Simulation summary

According to r²SCAN, an ordered alloy with B on 1 of 8 N sites in TiN (Fm-3m) (neutral Ti8N7B cell of symmetry Fm-3m, in tension along [100], other stresses relaxed) (remark: not checked against measurements; earlier instabilities weren't tested; the pure host has one before its peak) has a tensile σ_ideal (first true-stress peak) of 30.9 GPa, an engineering tensile strain at peak stress of 15 % and a relative change in theoretical tensile strength σ_th vs. the pure host of -3.0 %.